Simulation summary

1. trigonal CsLuS$_2$ (space group P$\bar{3}$m1): DFT-HSE06 calculated min. direct gap 3.31 eV
2. orthorhombic LiBe$_2$F$_5$ (space group C222$_1$): r2SCAN+rVV10 static k value 3.5